When Re2MoO9 [#123] (-3% uniaxial strain along [110]) is calculated with PBE, the mean transverse strain is 1.033 %.
When wurtzite cadmium telluride (+0.5% uniaxial strain along [1-100]) is calculated with PBEsol, the mean transverse strain is -0.171 %.
When Li2MgMn3O8 [#166] (-1.2% uniaxial strain along [0001]) is calculated with PBEsol, the mean transverse strain is 0.209 %.
When AuCuSn2 [#164] (-3% uniaxial strain along [1-100]) is calculated with PBEsol, the mean transverse strain is 1.196 %.
We ran r2SCAN on high quartz (silica) (+4.5% uniaxial strain along [1-100]) and found that its mean transverse strain is -1.473 %.
When In5AlP5As [#156] (+1.6% uniaxial strain along [1-100]) is calculated with PBEsol, the mean transverse strain is -0.437 %.
When PbSi2C2Sn [P3m1] (-1.2% uniaxial strain along [0001]) is calculated with rev-vdW-DF2, the mean transverse strain is 0.052 %.
We ran LDA on MnFe2Ni [#123] (+2% uniaxial strain along [001]) (remark: doubtful) and found that its mean transverse strain is -0.642 %.
We ran PBEsol on Sc2Fe17C3 [#166] (+2.4% uniaxial strain along [0001]) and found that its mean transverse strain is -0.466 %.
When Sr3Ti2SnO9 [#123] (-0.8% uniaxial strain along [001]) is calculated with PBEsol, the mean transverse strain is 0.184 %.
When tin triphosphide [#166] (+3% uniaxial strain along [0001]) is calculated with PBE, the mean transverse strain is -0.609 %.
When CsMnCl3 [R-3m] (+1.5% uniaxial strain along [1-100]) is calculated with PBEsol (remark: not the ground state), the mean transverse strain is -0.342 %.
When ordered BaZr0.5Ti0.5O3 [#123] (+4.5% uniaxial strain along [001]) is calculated with LDA, the mean transverse strain is -1.213 %.
When ordered Hf1.5Zr1.5Al3C5 [#164] (-2% uniaxial strain along [0001]) is calculated with PBEsol, the mean transverse strain is 0.380 %.
We ran PBE+D3(BJ) on HfVSSe3 [#156] (+0.5% uniaxial strain along [1-100]) and found that its mean transverse strain is -0.104 %.
When ordered Mg0.5Zn0.5O [#156] (-1.5% uniaxial strain along [11-20]) is calculated with PBEsol, the mean transverse strain is 0.552 %.
When Y2Sc2InN5 [#160] (-2.25% uniaxial strain along [0001]) is calculated with PBEsol, the mean transverse strain is 0.495 %.
We ran r2SCAN on C36 NbCo2 (+0.8% uniaxial strain along [1-100]) and found that its mean transverse strain is -0.222 %.
We ran PBE on GaAlO3 [#148] (-3% uniaxial strain along [11-20]) and found that its mean transverse strain is 0.905 %.
When MoSi4C5 [#156] (+0.8% uniaxial strain along [11-20]) is calculated with PBEsol, the mean transverse strain is -0.174 %.
We ran PBE+D3(BJ) on HfSnS4 [#164] (-0.5% uniaxial strain along [11-20]) and found that its mean transverse strain is 0.105 %.
We ran PBEsol on Cd2AsCl [P3m1] (+2% uniaxial strain along [0001]) and found that its mean transverse strain is -0.317 %.
When ordered In0.5Ga0.5Sb [#156] (-3% uniaxial strain along [1-100]) is calculated with PBE, the mean transverse strain is 0.766 %.
When ordered GaSe0.25S0.75 [#156] (-1.2% uniaxial strain along [1-100]) is calculated with PBE+D3(BJ), the mean transverse strain is 0.268 %.